Simulation summary

| Compound | Space group | Functional | Volume [Å^3/atom] |
|---|---|---|---|
| RbMo2Br7 | C2 | r²SCAN+rVV10 | 30 |
| Lu$_{2}$Mn$_{6}$O$_{9}$ (lutetium manganese oxide) | Cmc2$_{1}$, orthorhombic | r²SCAN+U | 12 |
| Co$_{6}$AlGe$_{6}$ (cobalt aluminum germanide) | P6/mmm, hexagonal | PBE | 13 |
| ZnFe$_{3}$O$_{6}$ (zinc iron oxide) | R3, rhombohedral | r²SCAN+U | 10 |
| Mn$_{2}$MgTeCl$_{4}$ | P-3m1, trigonal | r²SCAN+U+rVV10 | 23 |
| Na2PtBr6 | Fm-3m | r²SCAN+rVV10 | 29 |
| Ti$_{4}$Fe$_{3}$CoH (titanium iron cobalt hydride) | I4mm, tetragonal | r2SCAN | 12 |
| NaTbHf$_{2}$O$_{6}$ (sodium terbium hafnium oxide) | Imm2, orthorhombic | r2SCAN | 13 |
| Rb$_{3}$ZnF$_{5}$ (rubidium zinc fluoride) | P4/mmm, tetragonal | r2SCAN | 18 |
| Tl$_{2}$MgF$_{4}$ (thallium magnesium fluoride) | I4/mmm, tetragonal | HSE06 | 17 |
| La-Rh-In compound LaRh$_{2}$In$_{3}$ | P6/mmm, hexagonal | r2SCAN | 22 |
| TcGdO$_{4}$Br$_{2}$ | I-4m2, tetragonal | r²SCAN+rVV10 | 22 |
| CuAuTe$_{4}$ (copper gold telluride) | P2/c, monoclinic | r²SCAN+rVV10 | 27 |
| Bi$_{2}$C$_{43}$O$_{9}$ | P3, trigonal | r²SCAN+rVV10 | 10 |
| Tl2Cu3FeSe4 | P42/mcm | r²SCAN+rVV10 | 21 |
| Dy-Ir-Sn compound DyIrSn | P-62m, hexagonal | r2SCAN | 21 |